Computed values

HfO2(001) (monoclinic, fluorinated, bridging F: 7.6 nm⁻²), surface O atom (bonded to 2 Hf, and to Ti of the adsorbate; 0.2 Å below the adsorbate-free surface's top heavy atom) beside intact adsorbed TiCl4, adsorbed at an areal density of 0.95/nm² by r²SCAN+rVV10 (remark: one of several forms of this termination; the surface is metastable, as it has a lower form) → min. O-Hf bond distance 2.07 Å, longest O-Hf bond distance 2.08 Å, r(O_surf–Ti_ads) 1.90 Å